DFT results

Formula; Case; Method; Remark; Intrinsic activation energy of the surface step, from the adsorbed reactant [eV]; Ea,app (from the gas-phase reactant) [eV]; Change in apparent activation energy relative to the clean surface, both measured from the gas phase [eV]
reaction Ru(chd)(CO)3* → Ru(cyclo[CH2CHCHCHCHCH])(CO)3* + H* on Ru(0001) precovered with 7.5 NH per nm²; 1.59 nm² cell, chd: 1,3-cyclohexadiene; r²SCAN+rVV10//rev-vdW-DF2; "the same calculation in rev-vdW-DF2 missed its lab check on clean surfaces' barriers; a lower path, on which other bonds change too, may exist"; 1.58; -2.02; 1.86